Computed values

Ca₃Ir₂Si₄ (C2/m, #12), Ta-for-Ca substitution (8-fold site), sublattice concentration 1/9 / SG4 (remark: doubtful: it includes the strain energy of another functional's geometry) / substitution energy 1.81 eV
CV₂ (P3̄m1, #164), P-for-C substitution, sublattice concentration 1/9 / r2SCAN meta-GGA / substitution energy 1.90 eV
B5P2AsSb2 (R3m), Bi substituting for Sb (site 2 of 2), 1 in 6 / LAK (remark: doubtful: it includes the strain energy of another functional's geometry) / substitution energy 1.56 eV
In4Al3P6Sb (P1), Ge substituting for P (site 1 of 6), 1 in 12 / HSE06 hybrid DFT (remark: doubtful: it includes the strain energy of another functional's geometry) / substitution energy 2.03 eV
Au2Cu (I4/mmm), Hg substituting for Au, 1 in 18 / AM05 (remark: doubtful: it includes the strain energy of another functional's geometry) / substitution energy -0.39 eV
MgGeSn2O6 (R3), Pb substituting for Sn (site 2 of 2), 1 in 8 / MACE-MPA-0 (machine-learned potential) / substitution energy 0.60 eV
N₅Nb₄ (I4/m, #87), In-for-Nb substitution, sublattice concentration 1/16 / OFR2 (remark: doubtful: it includes the strain energy of another functional's geometry) / substitution energy 4.49 eV
Sb₃Sc₄Se (Cmmm, #65), Nb-for-Sb substitution (site 1 of 2), sublattice concentration 1/12 / DFT (PBEsol) / substitution energy 4.34 eV
hexagonal B₂V, Br-for-B substitution, sublattice concentration 1/16 / r2SCAN meta-GGA / substitution energy 9.94 eV
TiNbAl2 (P4/mmm), Hf substituting for Nb, 1 in 8 / rev-vdW-DF2 (remark: doubtful: it includes the strain energy of another functional's geometry) / substitution energy 0.01 eV
Na2TaBiO6 (R3), Hg substituting for Na (site 2 of 2), 1 in 8 / r2SCAN meta-GGA / substitution energy 3.29 eV
Ni₃Si (Pm3̄m, #221), Cr-for-Ni substitution, sublattice concentration 1/24 / HSE06 hybrid DFT (remark: doubtful: it includes the strain energy of another functional's geometry) / substitution energy -0.34 eV
GaLaMgPd₂ (I4̄m2, #119), Si-for-Ga substitution, sublattice concentration 1/5 / r²SCAN+rVV10 / substitution energy 0.08 eV
CdI2-type S₂Si (P3̄m1, #164), Sn-for-S substitution, sublattice concentration 1/48 / DFT-LDA (remark: doubtful: it includes the strain energy of another functional's geometry) / substitution energy 3.48 eV
chalcostibite CuS₂Sb, Ge-for-S substitution (3-fold site), sublattice concentration 1/16 / DFT-LDA (remark: doubtful: it includes the strain energy of another functional's geometry) / substitution energy 2.01 eV
Ba₂Pd₃Sb₄Y (C222, #21), Pt-for-Pd substitution (4-fold site), sublattice concentration 1/9 / r2SCAN meta-GGA / substitution energy 0.02 eV
Ba₃O₆W (C2/m, #12), As-for-O substitution (3-fold site), sublattice concentration 1/24 / r2SCAN meta-GGA (remark: doubtful) / substitution energy 5.22 eV
NiScTi (P6̄2m, #189), vanadium-for-Ti substitution, sublattice concentration 1/9 / PET-OMat-S (machine-learned potential) / substitution energy 0.50 eV
O₉Te₄ (R3̄, #148), Hf-for-Te substitution (6-fold site), sublattice concentration 1/16 / r2SCAN meta-GGA (remark: doubtful: it includes the strain energy of another functional's geometry) / substitution energy -4.78 eV
GaMn₆V₅ (C2/m, #12), Cr-for-vanadium substitution (site 2 of 3), sublattice concentration 1/10 / DFT (PBEsol) (remark: doubtful: it relaxed to a cell whose proportions differ from the given one's by over 8%) / substitution energy 0.56 eV
Cd2ZnS2Se (R3), Te substituting for Se (next to 4 Cd), 1 in 4 / r2SCAN meta-GGA / substitution energy 0.83 eV
BaHf₂O₅ (C2/m, #12), Pb-for-Ba substitution (12-fold site), sublattice concentration 1/6 / DFT (PBEsol) / substitution energy 4.34 eV
half-Heusler MgNiSb (F4̄3m, #216), Ag-for-Mg substitution, sublattice concentration 1/8 / rSCAN (remark: doubtful: it includes the strain energy of another functional's geometry) / substitution energy 1.39 eV
BaCa2Au2 (Cmc21), Sr substituting for Ba, 1 in 6 / DFT (PBEsol) / substitution energy 0.00 eV